Simulation summary

Crystal  Space group  System  Functional  γ_surf [J m⁻²]
(100) spiroffite-type Co2Te3O8 surface  -  -  r²SCAN  0.5
Th(TeO3)2  P21/c  (10-1) surface  r²SCAN  0.5